Simulation summary

| crystal | symmetry | theory | mean distance from Zr to its 11 nearest neighbours [Å] |
|---|---|---|---|
| HfZr2Ni3Ga3 | Amm2 | r²SCAN | 2.835 |
| ZrSc2Pt3Zn3 | Amm2 | r²SCAN | 2.943 |